GFN1-xTB (tight binding) predicts that monoclinic Ge3C5 [#8] has a harmonic average of the effective mass of holes over crystal directions of 0.606 m₀ and a maximum zone-centre vibrational frequency of the computational cell of 894.2 cm⁻¹.
PBEsol predicts that monoclinic Ba2CaCdTi2Se8 [#6] has an average volume per atom of 27.5 Å3/atom.
r2SCAN predicts that a neutral La-on-Y antisite defect in tetragonal LaYSbO2 [#107] (periodic cell with 25 atoms) has a density of states within about 0.4 eV of the Fermi energy of 0.159 states/eV per atom.
LDA predicts that a (110) film of YAuCuIn (about 10 Å thick, with Pt for the outermost Au) (remark: doubtful) has a density of states within about 0.2 eV of the Fermi energy of 0.604 states/eV per atom.
HSE06 gives monoclinic Cu2CoSiO5 [#12] (remark: doubtful: the run may have ended in a false, metastable or unconverged electronic or spin state) a theoretical widest gap in the density of states around EF of 3.277 eV and a theoretical occupied-unoccupied gap of 3.277 eV.
r2SCAN predicts that a neutral Hf vacancy (site 2 of 2) in Hf2CSn [R3m] (28-atom cell) has a density of states within about 0.4 eV of the Fermi energy of 0.320 states/eV per atom.
PBEsol predicts that tetragonal Hf2Bi intermetallic [#139] has an average volume per atom of 22.7 Å3/atom.
HSE06 predicts that a neutral Si vacancy (next to 2 Ge and 2 Si) in Ge2SiC [Pm] (24-atom cell, from the pure elements) (remark: doubtful: it includes the strain energy of another functional's geometry) has a formation enthalpy of 1.51 eV.
vdW-DF3-opt1 predicts that the (110) surface of Sr3CaZn2 [P4/mmm] (5.5 Å film) has an E_vac − EF of 2.80 eV.
HSE06 predicts that Co2Pt2Ni3 [P-1] has a theoretical band-gap energy of 0.00 eV.
PBEsol gives the (1 1 0) surface of tetragonal Mg4NbPd5 intermetallic [#123] (8.3 Å thick film) an E_vac − EF of 4.12 eV.
MACE-MPA-0 (machine-learned potential) predicts that the (10-10) surface of trigonal iridium palladium telluride (IrPd2Te6) [#162] (18.5 Å thick film) has a surface energy σ of 0.48 J/m^2.
HSE06 predicts that orthorhombic cesium palladium hydride (Cs2PdH2) [#58] (remark: doubtful) has a harmonic average of the effective mass of holes over crystal directions of 1.792 m₀.
PBEsol gives a Mn dopant on a Ti site (site 1 of 2) in orthorhombic tantalum titanium carbide (TaTi3C4) [#65] (substitution level 1/12) a density of states within about 0.4 eV of the Fermi energy of 0.262 states/eV per atom, a spin polarization near EF of -8.14 %, a cell spin magnetic moment of 1.993 μB and a largest local spin magnetic moment μ_spin of 1.986 μB.
PBEsol gives a neutral native Ag interstitial in rhombohedral Ag6TeO8 [#148] (30-atom host supercell, chemical potentials taken from the elemental phases) a formation enthalpy of 1.06 eV.
r²SCAN+D3(BJ) gives a Bi dopant on a Se site (next to 3 Mo) in monoclinic NbMoS3Se [#8] (substitution level 1/6) an a of 12.59 angstrom, a lattice parameter b of 3.299 angstrom, a c-axis lattice parameter of 11.32 angstrom, a mean dopant-site bond length (CN = 3) of 2.899 angstrom and a volumetric strain based on volume per atom of 1.150 %.